First-principles data

| compound | symmetry | functional | B0 [GPa] |
|---|---|---|---|
| TaMoC2 | R3m, no. 160 | PBEsol | 347 |